Q: What does r²SCAN give for the $\mathrm{Ge_{Si}}$-$\mathrm{Li_{i}}$ complex in quartz (SiO$_2$) (#154) (defect charge of -1)?
A: The Bader charge of O (mean over 2 atoms 4.6 Å from the defect's centre) is -1.64 e.

Q: What does r²SCAN give for the $\mathrm{Al_{Zr}}$-$\mathrm{La_{Hf}}$ complex in HfZrO$_4$ (#7) (polar orthorhombic, layer-by-layer Hf/Zr ordering on (001), defect charge -2)?
A: The Bader charge of O (mean over 2 atoms 3.1 Å from the defect's centre, the higher in value of 2 sorts there) is -1.34 e, the Bader charge of O (one atom 3.2 Å from the defect's centre) is -1.32 e, the Bader charge of O (one atom 3.4 Å from the defect's centre) is -1.43 e, the Bader charge of O (one atom 3.6 Å from the defect's centre) is -1.42 e, the Bader charge of Hf (one atom 3.6 Å from the defect's centre) is 2.62 e and the Bader charge of O (one atom 4.0 Å from the defect's centre) is -1.33 e.

Q: What does r²SCAN give for the $\mathrm{Si_{Al}}$-$\mathrm{H_{i}}$ complex in rhombohedral LaAlO$_3$ (defect charge of 0)?
A: The Bader charge of O (one atom 2.9 Å from the defect's centre) is -1.55 e, the Bader charge of O (mean over 2 atoms 3.1 Å from the defect's centre) is -1.56 e, the Bader charge of O (one atom 3.2 Å from the defect's centre) is -1.55 e, the Bader charge of La (one atom 3.3 Å from the defect's centre) is 2.14 e, the Bader charge of O (one atom 3.3 Å from the defect's centre) is -1.56 e and the Bader charge of O (one atom 3.4 Å from the defect's centre) is -1.50 e.

Task: estimate the r2SCAN on r2SCAN+rVV10 geometries result for a surface O atom (bonded to 3 Zr, and to Si of the adsorbate; 0.5 Å below the adsorbate-free surface's top heavy atom) beside intact adsorbed SiH2(NHtBu)2 on bare monoclinic ZrO2(-111) (coverage 0.75 per nm²).
Answer: Bader charge of O (ground state) -1.50 e and Bader charge of O (with the core hole, counting its charge) -0.91 e

Task: estimate the r²SCAN result for La on Al's site next to interstitial Cu in alpha-Al2O3 (R-3c) (charge +1, atom: O with 3 Al at 1.81 to 1.86 Å and 1 La at 2.54 Å, 2.5 Å from the defect).
Answer: Bader charge of O (ground state) -1.64 e and change in the Bader charge of O (from the perfect crystal) 0.04 e

Q: What does r2SCAN on r2SCAN+rVV10 geometries give for a surface O atom (bonded to 3 Zn, and to Ga of the adsorbate; 0.1 Å above the adsorbate-free surface's top heavy atom; one of 2 alike) beside the adsorbed product of the step GaMe3 → GaMe2* + Me* on wurtzite (B4) ZnO with a bare (10-10) surface (adsorbate coverage of 0.75 per nm²) (remark: the product may have lower forms)?
A: The Bader charge of O (ground state) is -1.29 e, the Bader charge of O (with the core hole, counting its charge) is -0.81 e and the range of the initial-state O 1s shifts over the like atoms (highest less lowest) is 0.27 eV.

Task: estimate the r2SCAN on r2SCAN+rVV10 geometries result for a surface O atom (bonded to H and Hf, and to Al of the adsorbate; level with the adsorbate-free surface's top heavy atom) beside intact adsorbed Al(NMe2)3 on amorphous HfO$_2$ with 6.7 OH groups/nm² (adsorbate coverage of 0.84 per nm²) (remark: one small patch, and a learned potential made the glass; at best metastable, as a reacted form is lower).
Answer: Bader charge of O (ground state) -1.41 e and Bader charge of O (with the core hole, counting its charge) -0.85 e

Q: What does r2SCAN on r2SCAN+rVV10 geometries give for an O atom (bonded to 2 Si and Ge of the surface) of reacted O2 (split into O (on Si) and O (on Ge and Si)) on clean Si$_{0.5}$Ge$_{0.5}$(100)-p(2×2) with buckled dimers (adsorbate coverage of 0.82 per nm²) (remark: one random arrangement of the alloy; other products may be lower)?
A: The Bader charge of O (ground state) is -1.58 e, the Bader charge of O (with the core hole, counting its charge) is -0.99 e and the adsorbate's gain of Bader electrons with the core hole (which overstates the charge transfer) is 0.39.

Task: estimate the r²SCAN result for an O atom (bonded to 1 Al at 1.84 Å and 3 W at 2.10 to 2.21 Å; 3.3 Å from the defect's centre; 1.3 Å outside the electrode's outer plane) at an O vacancy (1.4 Å outside the electrode's outer plane) in a stack of amorphous Al$_2$O$_3$ sandwiched between W(110) electrodes with 6.2 additional O atoms/nm² (remark: one small model of the interface; the stack has a lower, rebuilt form).
Answer: Bader charge of O (ground state) -1.41 e

Q: What does r²SCAN give for O trapped at a vacancy of Si in Ti3SiC2 (P63/mmc) (O next to 3 Ti)?
A: The Bader charge of O is -1.22 e and the Bader volume of O is 12.4 Å³.

Task: estimate the r²SCAN result for the $\mathrm{N_{O}}$-$\mathrm{V_{Sc}}$ complex in cubic Sc$_2$O$_3$ (charge +2, on the Sc site with 6 O at 2.08 to 2.16 Å, atom: O with 1 N at 1.27 Å and 3 Sc at 2.33 to 2.53 Å, 1.3 Å from the defect).
Answer: Bader charge of O (ground state) -0.75 e and change in the Bader charge of O (from the perfect crystal) 0.63 e

Q: What does r²SCAN give for an O atom (bonded to 3 Mo at 2.07 to 2.18 Å; 3.3 Å from the defect's centre; 1.3 Å outside the electrode's outer plane) at Ti on Al's site (2.3 Å into the amorphous Al2O3 from the electrode's outer plane) in a stack of amorphous Al2O3 between Mo(110) electrodes with 6.2 more O per nm² (remark: one small model of the interface; the stack has a lower, rebuilt form; includes a wider rearrangement of the stack; atoms move off their sites)?
A: The Bader charge of O (ground state) is -1.23 e.